DFT results

AgBi2NaS4 (No. 10) | hybrid DFT (HSE06) | computed band gap 1.3 eV